Computed values

Within HSE06 on r2SCAN geometries, a Zn atom (bonded to 4 O at 1.89 to 2.05 Å) in a-In-Zn-O (cation ratio In:Zn = 1:5) (no defects, quench #2) (remark: such values missed their lab check; a learned potential made the glass) is found to have a ⁶⁷Zn quadrupole coupling constant (C_Q) of -29.1 MHz.